With r²SCAN+rVV10//rev-vdW-DF2, we obtain for CHC(ads) → CH(ads) + C(ads) on Si-terminated NbSi₂(101̄2) (remark: the same calculation in rev-vdW-DF2 missed its lab check) a forward barrier E_a,fwd, referenced to the adsorbed reactant of 1.29 eV.